We ran HSE06@PBE on the (11-20) face of trigonal MgZnSSe in P3m1, no. 156 (6.1 Å slab) and found that its computed band gap is 3.62 eV.